Computed values

diamond (C), F$_{\mathrm{C}}$, charge -1, 2 unpaired electrons by PBEsol (partly with r2SCAN force constants) + T-matrix (remark: not checked against measurements; leaves out scattering by the defect's spin or reorientation; from a small supercell, whose images affect the defect strongly) -> lowest resonant phonon-scattering frequency, sharp or broad, from the scattering phase shifts 7.6 THz
diamond cubic Si (Fd-3m), S on Si's site, neutral, 1e20 defects/cm³ by r2SCAN + T-matrix and Boltzmann transport (remark: this method missed its lab check; rough, as its electronic state depends on the k-points; sensitive to a small gap between the defect's levels) -> lattice thermal conductivity (LTC) at T = 200 K 79.0 W m-1 K-1, lattice thermal conductivity (LTC) at T = 400 K 47.6 W m-1 K-1, lattice thermal conductivity (LTC) at T = 600 K 35.1 W m-1 K-1
monoclinic HfO2 (P21/c), Ca on Hf's site next to Ti on Hf's site, charge -1, spin 1/2, about C1 symmetry, nucleus: O with 3 Hf at 2.05 to 2.13 Å, 2.73 Å from the atom with the most spin by PBEsol on HSE06 geometries (remark: this charge is never the stable one) -> a$_{iso}$(¹⁷O) -2.73 MHz, A$_{dip}$(¹⁷O) (A∥ = A$_{iso}$ + 2A_dip) -4.99 MHz, local spin population from Voronoi analysis 0.030 electrons
isolated Co adatom at the B-type step (triangular microfacet) on Os(0001) by transition-state theory on PBEsol with r2SCAN+rVV10's prefactor (remark: the same calculation in r2SCAN+rVV10 missed its lab check on barriers) -> rate constant k(25 °C) per path for terrace hops 490000 s⁻¹, rate constant k(100 °C) per path for terrace hops 1.1e+07 s⁻¹, rate constant k(250 °C) per path for terrace hops 4.1e+08 s⁻¹, rate constant k(400 °C) per path for terrace hops 3e+09 s⁻¹
HCO* on F-precovered Rh(111), 9.9 F nm⁻², 1.01 nm² cell by rev-vdW-DF2 (remark: this method missed its lab check on clean surfaces) -> ΔE$_f$ (vs. CH$_4$(g), H$_2$O(g), H$_2$(g)) 1.47 eV
TiN(001)/amorphous HfO$_2$/TiN(001), Hf atom (bonded to 5 O at 2.02 to 2.21 Å, 1 H at 2.14 Å and 1 N at 2.42 Å; bonded to the added H; 2.5 Å into the amorphous HfO2 from the electrode's outer plane) at interstitial H (1.6 Å into the amorphous HfO2 from the electrode's outer plane) in a stack by r2SCAN ΔSCF (remark: atoms' shifts narrowly missed their lab check; one small model of the interface; the stack has a lower, rebuilt form; includes a wider rearrangement of the stack; atoms move off their sites; without the defect, a final state screened by an electron from the metal, up to 1 eV under the poorly screened one; a final state screened by an electron from the metal, up to 1 eV under the poorly screened one; the frozen core made Hf's shifts 21% too large in test molecules) -> Hf 4f core-level shift relative to the same atom in the defect-free structure 0.87 eV
the reaction Ni(tmeda)Cl2* + SiCl3* → Ni(tmeda)Cl* + SiCl4* on Ni/Si-terminated NiSi(010) (axes b < a < c), tmeda: tetramethylethylenediamine by optB88-vdW//rev-vdW-DF2 (remark: the same calculation in rev-vdW-DF2 missed its lab check) -> E$_a$ relative to separately adsorbed reactants 1.49 eV
Al$_7$BN$_8$ (Cm, No. 8), Ce$_{\mathrm{Al}}$, an ordered alloy, on the 4b site with 4 N neighbours at a mean 1.90 Å by DD-RSH-CAM (remark: less sure for a partly filled d or f shell; a charge may not be stable; the carriers may be the host's own; not checked against measurements) -> double acceptor level (1-/2-) above E$_v$ 5.19 eV, double acceptor level (1-/2-) below E$_c$ 0.70 eV
zinc-blende GaAs (F-43m), Ga on As's site next to Si on As's site, charge 0, spin 1/2, about C1 symmetry by DD-PBE0 on HSE06 geometries (remark: sensitive to the k-mesh) -> total arsenic spin population 0.46 electrons, total gallium spin population 0.54 electrons, total silicon spin population 0.01 electrons
amorphous In-Ga-O with In:Ga = 1:5, O atom (bonded to 1 In and 2 Ga; 3.99 Å from the defect) (the lower in shift of 2 such) at interstitial H (charge +1; as a hydroxyl; nearest metals Ga at 2.4 Å, Ga at 2.6 Å, Ga at 2.7 Å, In at 2.8 Å and In at 2.9 Å) by r²SCAN (remark: not checked against measurements; a learned potential made the glass; without the cell's charged background, about 0.2 eV higher per unit of positive charge; with the core hole its sign may differ) -> initial-state oxygen 1s core-electron binding energy minus its mean value in the film without defects -0.33 eV, initial-state O 1s core-level binding energy shift relative to the same atom in the defect-free structure 0.03 eV
hydrogen interstitial (H_i) in amorphous In-W oxide with In:W = 14:1, mean over samples, Fermi level at the conduction band minimum, against ½H2 by r²SCAN (remark: a learned potential made the glass; not checked against measurements; single trapped electrons weren't searched, and may be lower in hybrids) -> formation energy of the most favorable site in the +1 charge state -1.57 eV, ΔE$_f$(q = -1) at the lowest-energy site, with q = -1 limited to the hydride 1.05 eV
O_i point defect near the interface of a-Al$_2$O$_3$ on a-InGaZn$_4$O$_7$, 4.3 Å into the amorphous InGaZn4O7 from interface 1, bonded to 1 Ga + 1 In + 2 Zn at charge 0, bonded to 2 Al + 1 In + 1 Zn at charge -2 by HSE06 (remark: one site in one model; shallow levels aren't counted; includes a wider rearrangement of the stack; the defect moves or rebonds away from this site; its depth differs with its charge) -> stable charge state at the a-InGaZn$_4$O$_7$ VBM 0.00 e, thermodynamically stable charge state for E$_F$ at the a-InGaZn$_4$O$_7$ CBM -2 e